Computed values

When Zr4AgAuN2 (space group Amm2) is calculated with r2SCAN, the absorption of a small sphere in water (400 to 700 nm) is 18 μm²/μm³ and the absorption of a small sphere in water (700 to 1350 nm) is 4.5 μm²/μm³.

We ran r2SCAN on CrPaS4 (space group C2/c, no. 15) and found that its magnetisation is 0.25 T.